At the r²SCAN+rVV10 level, Tl2TcCl6 in P-3m1 shows a distance to the next valence band of its spin of 0.02 eV.
At the r2SCAN level, Cu2AsPO7 in Cm shows a net moment of 0.00 μB/atom.